First-principles data

Hole carriers in dysprosium monoarsenide (space group #225) was studied in hybrid DFT (HSE06), where its S (600 K, doping 1e+18 cm⁻³) equals -10 μV/K, its S (600 K, doping 1e+19 cm⁻³) equals -10 μV/K, its S (600 K, doping 1e+20 cm⁻³) equals -7 μV/K and its S (600 K, doping 1e+21 cm⁻³) equals 25 μV/K.
Sr4CaF10 (space group #87) (evaluated at temperature T = 600 K) was studied in DFT (r2SCAN), where its median mean free path of heat-carrying phonons equals 12 nm, its median group velocity of heat-carrying phonons equals 2.8 km/s and its κ-weighted median phonon relaxation time equals 3.6 ps.